Calculated properties

crystal  space group  case  functional  remark  result
one Cd atom on a free-standing 1H-WSe$_2$ sheet with a WSe3 vacancy complex cut from the top side, three Se neighbours of the missing W being absent  -  at the transition state for passing through  r2SCAN+rVV10  -  sheet deformation energy 1.34 eV
Ar at the Σ17 (410)[001] symmetric tilt grain boundary in fcc Cu  -  substituting on the most open Cu site, one solute atom per 0.79 nm²  r2SCAN  this method missed its lab check  solute segregation energy, referenced to a substitutional site in bulk Cu (negative values favour segregation) -2.01 eV
hydrogen-passivated germanium (110) surface outside the reaction site  -  reaction GeH3* + H* → GeH2* + H2(g) (elimination from an adsorbed fragment; the group's H leaves with the other site's H) at two bonded surface atoms (Ge-GeH3 and Ge-H), 1.36 nm² cell  HSE06-D3(BJ)//r2SCAN+rVV10 with a ωB97M-V cluster correction  not checked against measurements; other bonds change too  ΔE to the non-interacting products (reaction energy) 1.90 eV; reaction energy to the adsorbed products, before desorption 1.84 eV; desorption energy of the volatile product 0.07 eV
ordered Ga$_{0.25}$Al$_{0.75}$P  P$\bar{4}$3m, no. 215  Pd at the Al position, an ordered alloy  r2SCAN with HSE06 band edges  -  lowest stable defect charge state -2 e
aqueous cleavage of the Si-Ge bond of SiH2-Ge on an edge of a ten-atom cage cut from silicon and capped with H, as on a (100) face, with Si elsewhere (a cluster model of SiGe) by OH⁻  -  3 further explicit waters, etchant at 1 mol/L, direct path with no adduct  LC-ωPBE-D3(BJ)/SMD//B3LYP-D4  this method missed its lab check; the change with temperature is unreliable; ωB97M-V's barriers for Ge and SiGe are far above those from measured etch rates  log10 of the pseudo-first-order Eyring rate constant per bond in s⁻¹ at 80 °C and 1 mol/L etchant 2.5
monoclinic HfO2  P21/c  F on O's site next to Y on Hf's site, in its lowest form at each charge  r2SCAN  the supercell may bias an open shell's anisotropy; not checked against measurements  minimum eigenvalue of the elastic dipole tensor P(q = -1), electron chemical potential at the VBM (positive for a defect that expands the host) 8.6 eV; P$_2$ (principal elastic dipole components ordered P$_1$ ≤ P$_2$ ≤ P$_3$, positive = expansive), q = -1, E$_F$ = E$_{VBM}$ 9.7 eV; largest principal elastic dipole component, q = -1, Fermi level referenced to and set at the VBM (positive sign for lattice dilation) 15.1 eV
Si  Fd$\bar{3}$m, no. 227  interstitial Ti at the Frank partial of vacancy type, Burgers vector 1/3⟨111⟩, line along ⟨110⟩, fault plane (111), core structure: 5/7 ring, with every atom fourfold, one defect per 15.4 Å of line  r2SCAN  an electronic state is unsure  nearest-neighbor distance of Ti at the dislocation core, charge state +1 2.42 Å; Loewdin partial charge of the titanium atom at the dislocation core, for overall defect charge +1 0.59 e; Hirshfeld moment on the Ti atom at the dislocation core (q = +1) 0.61 Bohr magnetons; core-centre distance of the minimum-energy site, charge +1 1.8 Å; ΔV/V (Voronoi) of its most favorable site in the clean core (q = +1) 2.8 %
diamond (C)  -  O–vacancy pair (O$_{C}$–V$_{C}$), net spin 0 μB at charge +2 and 1 μB at charge +1  HSE06  may be a broken-symmetry spin state; such energies were too low in their lab check  vertical photoluminescence energy for electron capture at charge +2 4.86 eV; vertical absorption energy for exciting an electron from the defect at charge +1 to the conduction band 5.10 eV; vertical PL energy, valence band hole captured by the defect at q = +1 0.20 eV; vertical valence-band-to-defect transition energy, initial charge +2 0.43 eV
interstitial H near the interface of SiO2 on Si(110)  -  1.3 Å into the amorphous SiO2 from interface 1, bonded to 2 Si at charge +1, bonded to 1 Si at charge -1  r2SCAN  one site in one model; its rebonding leaves an atom further out short of a bond; its depth differs with its charge; the same calculation in HSE06 missed its lab check  +1/-1 trap level above the silicon valence band edge 0.55 eV
borophosphosilicate glass with three B and two P to 14 Si (modelled as Si28B6P4O75)  -  reaction Si-O + H2S → Si-SH + H-O of one molecule with one Si-O bond, at one 1.66 Å bond picked for a low transition state, with the attacked Si bonded to 4 O, and the leaving O to 1 P and 1 Si at an angle of 123° to the bond  PBE0-D3(BJ) on r2SCAN+rVV10 geometries  the same calculation in r2SCAN+rVV10 missed its lab check on reaction energies; the glass is a bond-switching model; other bonds change too; includes a lasting rearrangement of the glass  Δ$_r$E relative to the infinitely separated molecule and glass, negative if exoergic 0.03 eV
MoN  Pnma  dissolved Cr, rich limits set by the pure elements or spontaneous vacancies, ignoring other compounds  optB86b-vdW on r2SCAN geometries  the same calculation in r2SCAN missed its lab check; the perfect host can distort, which makes this less sure; this route is in doubt  equilibrium activation energy Q for diffusion via Mo vacancies in the Mo-rich limit, measured from its lowest-energy site 3.54 eV; N-rich equilibrium activation enthalpy of diffusion via V_Mo, with its most stable site as the zero of energy 2.46 eV
AlN(0001), with three F for every four top Al atoms  -  surface Al atom (bonded to F and 3 N; 1.8 Å below the adsorbate-free surface's top heavy atom; Al-F 1.66 Å, Al-N 1.87 to 1.90 Å; one of 2 alike) beside intact adsorbed AlCl3, coverage 1.00 per nm²  PBEsol ΔSCF on r2SCAN+rVV10 geometries  its lab check passed, but had no case like this; the slab has an unscreened polarization field; partly dissociated, with a bond stretched by over 18%; the slab's own field lowers the top's lines by roughly 0.55 eV against the substrate's; its calibration, in a metal, may not carry over; at best metastable, as a reacted form is lower; a bond of the surface opens  Al 2p3/2 binding energy (referenced to the vacuum level of the adsorbate-free surface, calibrated to one measured line) 79.40 eV
clean Cu$_2$O(111) slab  -  N atom (bonded to 2 H and C, and to Cu of the surface) of intact adsorbed aniline, coverage 0.81 per nm²  r2SCAN on r2SCAN+rVV10 geometries  another termination may be more stable; the surface is metastable, as it has a lower form; includes a rearrangement of the slab  Bader charge on N in the ground state -1.22 e; Bader atomic charge q(N) in the core-hole final state, hole charge counted -1.28 e; adsorbate Bader electron gain in the core-hole state (overstates charge transfer) 0.26
α-cristobalite SiO2(101) with 4.9 single silanols per nm²  -  band of the symmetric Hf-Cl stretch of Cl bonded to Hf (mixed with the skeletal bend at Hf bonded to three Cl and three O; one mode per cell) at the reacting site after the step Ta-O-H* + HfCl4 → Ta-O-HfCl3* + HCl (earlier: TaCl5 binds at O-H and loses Cl as HCl, then H2O replaces the grafted group's Cl with OH, releasing HCl (four times)), 1.6 nm² cell  r2SCAN+rVV10  such values missed their lab check in r2SCAN+rVV10; the product may have lower forms; less sure, as it couples to atoms that were held  harmonic frequency 336 cm⁻¹; harmonic vibrational frequency upon H-to-D isotopic substitution 335 cm⁻¹
rutile SnO2  P42/mnm  Zn on Sn's site, charge +1, spin 3/2, about Cs symmetry, nucleus: O with 2 Sn at 2.15 to 2.16 Å and 1 Zn at 2.36 Å, with the most spin, mean of 2 alike  HSE06  a lower, rearranged state exists  Fermi contact hyperfine coupling a$_{iso}$ of ¹⁷O -16.5 MHz; anisotropic part b of the ¹⁷O hyperfine interaction (A∥ = a$_{iso}$ + 2b) -44.9 MHz; ¹⁷O nuclear quadrupole coupling e²Qq/h -14.3 MHz; EFG asymmetry parameter η 0.39; spin density integrated over the atom's Voronoi cell 0.932 electrons; s-orbital spin population in the atom's PAW sphere 0.013 electrons
free-standing ($\bar{1}$11) slab of monoclinic (P21/c) HfO$_2$ with 6 cation layers  -  bare, doped with 2 Sc for Hf and 1 O vacancy per 44 Å² cell, dopants in the second cation layer  LDA on r2SCAN+rVV10 geometries  not checked against measurements; includes a move of the O vacancy to the surface  Sc incorporation energy from bixbyite Sc$_2$O$_3$ with monoclinic HfO$_2$ formed 0.421 eV per Sc; dopant-induced shift in the vacuum-level step ΔE$_{vac}$ (dopant side minus far side) -0.66 eV
Al8SbAs7  F-43m  P on Sb's site, an ordered alloy, in the growth that favours it most, with chemical potentials relative to the elements of -0.95 eV for P and 0 eV for Sb  r2SCAN with HSE06 band edges  not checked against measurements  defect formation energy ΔH$_D$,q (q = 0, E$_F$ = E$_V$) -0.36 eV; ΔH$_f$ (E$_F$ = E$_{VBM}$ + E$_g$/2) -0.36 eV
wurtzite BeO  -  F–F defect pair (F$_{O}$–F$_{O}$), charge 0  r2SCAN  leaves out electrons in basins with no nucleus  Bader effective charge of an individual Be atom at a distance of 2.9 Å from the defect center 1.73 e; Bader effective charge of an individual O atom at a distance of 3.0 Å from the defect center -1.73 e; Bader charge of one Be atom 3.0 Å from the defect center (lower value of the 2 types at that distance) 1.41 e; q$_{Bader}$(Be) for one atom 3.0 Å from the defect center (higher of 2 distinct values at this distance) 1.72 e; Bader effective charge of an individual O atom at a distance of 3.4 Å from the defect center -1.72 e; average net Bader charge of 2 oxygen atoms at a distance of 3.6 Å from the defect centre -1.72 e
4H-SiC  P6$_3$mc, no. 186  Ga–Sc defect pair (Ga$_{Si}$–Sc$_{Si}$), in its lowest form at each charge  HSE06  not checked against measurements  formation enthalpy change ΔH$_f$ of the defect (q = -1, E$_F$ = E$_{VBM}$) at -1.5% hydrostatic volumetric strain 297 meV; formation enthalpy change ΔH$_f$ of the defect (q = -1, E$_F$ = E$_{VBM}$) at +1.5% hydrostatic volumetric strain -292 meV; E$_{form}$(ε$_{biax}$ = -2%) − E$_{form}$(ε$_{biax}$ = 0), (001) plane, q = -1, E$_F$ = E$_V$ 763 meV; E$_{form}$(ε$_{biax}$ = +2%) − E$_{form}$(ε$_{biax}$ = 0), (001) plane, q = -1, E$_F$ = E$_V$ -956 meV; formation enthalpy change of the defect in charge state -1 with uniaxial loading along [100] to -1% strain, preferred orientation, Fermi energy at the valence-band edge 91 meV; formation enthalpy change of the defect in charge state -1 with uniaxial loading along [100] to +1% strain, preferred orientation, Fermi energy at the valence-band edge -217 meV
gaseous InCpCl2  -  name: dichloro(cyclopentadienyl)indium  CCSD(T)//ωB97X-D3(BJ)  not checked against measurements  IE_v 9.20 eV; adiabatic ionization potential with rearrangement of the cation 8.56 eV; vertical electron affinity EA_v 0.55 eV; adiabatic EA with rearrangement of the anion 1.98 eV; vertical detachment energy of the isomerized anion 3.29 eV
additional Mn atom in carbon-doped oxide (SiCOH) with one methyl per Si atom  -  charge +1, Fermi level at mid-gap, mean over cells' lowest sites  DD-PBE0 on r2SCAN geometries  not checked against measurements; the glass is a bond-switching model  solution energy (atomic Mn reference) -0.91 eV
a single Co adatom on Au(111) under 3% of biaxial tension  -  -  transition-state theory on PBEsol with r2SCAN+rVV10's prefactor  not checked against measurements; the prefactor is assumed, and may be tenfold off  atomic exchange rate per path, adatom with surface atom, at 25 °C 1e+07 s⁻¹; atomic exchange rate per path, adatom with surface atom, at 100 °C 1.3e+08 s⁻¹; atomic exchange rate per path, adatom with surface atom, at 250 °C 2.4e+09 s⁻¹; atomic exchange rate per path, adatom with surface atom, at 400 °C 1.2e+10 s⁻¹
TS1 (aqueous Y–O cleavage by HF$_2$⁻, Y(OH)$_2$(H$_2$O)-OY(OH)$_2$(H$_2$O) cluster model of Y$_2$O$_3$)  -  3 further explicit waters, etchant at 1 mol/L, a path on which the metal first binds the new group; at this point: Y-F forms  ωB97M-V/SMD//B3LYP-D4  -  partial charge on the central Y from IAO population analysis 1.39 e
amorphous multicomponent oxide with In, Ga and Zn cations in a mole ratio of 1:3:6  -  Zn atom (bonded to 2 O and 1 H; to 3 O without the defect; 1.45 Å from the defect) at an O vacancy holding one H (charge -1; as H on metal; the missing O was bonded to 1 Ga and 3 Zn; nearest metals Zn at 1.5 Å, Ga at 1.7 Å, Zn at 2.0 Å, Zn at 2.3 Å and Ga at 3.4 Å)  LAK on r2SCAN geometries  such values missed their lab check; a learned potential made the glass; metals trap two of the electrons, and in HSE06 such forms are almost never as stable as charge +1  ⁶⁷Zn NMR quadrupolar coupling parameter C_Q -11.0 MHz
zincite (ZnO)  -  B at the O position, charge +3, B relaxed off the site, like an interstitial beside a vacancy, no free-carrier scattering, 1e20 defects/cm³, averaged over directions  PBEsol (partly with r2SCAN force constants) + T-matrix and Boltzmann transport  the same calculation in r2SCAN missed its lab check on dopants that give free carriers; the defect's scattering is probably a little low; from a small supercell, whose images affect the defect strongly; the force constants are rough  lattice thermal conductivity at 300 K with defect scattering from force-constant changes only 18.3 W/(m K)
clean Co(0001) surface  -  C atom (bonded to 3 H and C; one of 3 alike) of intact adsorbed GaEt3, coverage 1.19 per nm²  RPBE ΔSCF on r2SCAN+rVV10 geometries  not checked against measurements; at best metastable, as a reacted form is lower  C 1s core-level shift vs. C bonded to 3 H and C in gaseous TEGa (adsorbate-free surface work function added) -1.25 eV
clean TiN(100) slab  -  surface N atom (bonded to 5 Ti, and to Zr of the adsorbate; 0.1 Å above the adsorbate-free surface's top heavy atom) beside the adsorbed product of the step ZrCp(NMe2)3 → Zr(C5H5)(NMe2)2* + NMe2*, coverage 0.86 per nm²  r2SCAN+rVV10  the program warned about the relaxation's electronic state; the product may have lower forms  shortest N–Ti bond length 2.09 Å; longest N–Ti bond 2.19 Å; substrate–adsorbate bond distance d(N–Zr) 2.17 Å
amorphous In-Zn oxide (In:Zn = 5:1)  -  In atom (bonded to 6 O at 2.10 to 2.34 Å), defect-free, quenched sample 5  LAK on r2SCAN geometries  such values missed their lab check, which had only other elements; a learned potential made the glass  ¹¹⁵In quadrupolar coupling constant C_Q -104 MHz
monoclinic ZrO$_2$  P2$_1$/c, no. 14  Sr at the Zr position, net spin 1 μB at charge -1 and 0 μB at charge -2  HSE06  one charge is never the lowest (negative U); such energies were too low in their lab check  vertical photoluminescence energy for electron capture at charge -1 2.54 eV
amorphous multicomponent oxide with In, Ga and Zn cations in a mole ratio of 2:1:1  -  In atom (bonded to 4 O and 1 H; to 6 O without the defect; 2.07 Å from the defect) at an O vacancy holding two H (charge +2; as one H on metal and a hydroxyl; the missing O was bonded to 1 In, 2 Ga and 1 Zn; nearest metals Ga at 1.7 Å, Zn at 2.0 Å, In at 2.2 Å, Ga at 2.9 Å and In at 3.8 Å)  HSE06 on r2SCAN geometries  such values missed their lab check, which had only other elements; a learned potential made the glass  ¹¹⁵In quadrupolar coupling constant C_Q 206 MHz
Sn interstitial defect in hydrogenated a-C with 36 at.% H  -  charge +1, Fermi level at mid-gap, mean over cells' lowest sites  HSE06 on r2SCAN geometries  not checked against measurements; the glass is a bond-switching model; charge or spin leaves the guest in some cells  solution energy (atomic Sn reference) -0.09 eV
bare Al(111) surface  -  ordered monolayer of the carboxylic acid C13H23F3O2 (R-COOH → RCOO* + ½ H2, R = 12,12,12-trifluorododecyl), 3.63 molecules per nm², 1 per cell  rev-vdW-DF2  this kind of calculation missed its lab check; such tilts were far too large  chain tilt angle from the surface normal 48 deg